monoclinic MnNi3F8 (manganese nickel fluoride) (space group P2/m, monoclinic), neutral point defect V_F (site 4 of 4), 24-atom cell by PBEsol => mean outward NN displacement Δr around the defect -0.022 angstrom, largest displacement of a host atom 0.115 angstrom
hexagonal NbMoN2 (niobium molybdenum nitride) (space group P6_3/mmc, hexagonal), neutral point defect H_i, 32-atom cell, from the pure elements by MACE-MPA-0 (machine-learned potential) => formation energy 1.32 eV
W, point defect Nb_W, 6.25% Nb by r2SCAN => lattice parameter a 3.176 angstrom, average distance from the dopant site to its 8 nearest neighbors 2.761 angstrom, relative change in volume per atom 0.678 %
hexagonal SnGe (tin germanide) (space group P6_3mc, hexagonal), (10-10) surface plane, 7.5 Å film, hydrogen-capped by PBEsol => VBM depth below vacuum 4.50 eV
rhombohedral TiSiC2 (space group R3m, rhombohedral), point defect Nb_Ti, 1 in 7 by LDA (remark: doubtful) => total magnetization of the cell 0.002 Bohr magnetons, largest single-site spin moment (m_max) 0.000 Bohr magnetons
AgReO4 (space group I41/a), (001) surface, 8.5 Å film by HSE06@PBE => EA 4.76 eV
rhombohedral La3LuZr4O14 (lanthanum lutetium zirconium oxide) (space group R-3m, rhombohedral) by PBEsol => formation energy from the elements -3.54 eV per atom
hexagonal TaMoN2 (tantalum molybdenum nitride) (space group P-6m2, hexagonal), point defect Nb_Ta, 1 in 9 by r2SCAN => average DOS within approximately ±0.4 eV of the Fermi level 0.430 states/eV per atom